Simulation summary

1. CuHg2AlSe3S (Cm): DFT (r2SCAN) volume 24.4 Å³/atom
2. HfTi2C3 (P-3m1), at a pressure of 15 GPa: PET-MAD-S 1.6 (machine-learned potential) volume 12.2 Å³/atom
3. GeSi5 (P3m1): DFT (r2SCAN) volume 20.5 Å³/atom
4. Co2Ni2Ga3Hg (Fmmm): DFT (r2SCAN) volume 12.9 Å³/atom
5. Sc3Sb (Pm-3n): hybrid DFT (HSE06) volume 23.0 Å³/atom
6. PdTa2S4Se2 (C2/m): r2SCAN+D3(BJ) volume 20.2 Å³/atom
7. ZrPdP (P-62m): PET-OMat-S (machine-learned potential) volume 16.2 Å³/atom
8. LaZn3 (P63/mmc): DFT (r2SCAN) volume 21.2 Å³/atom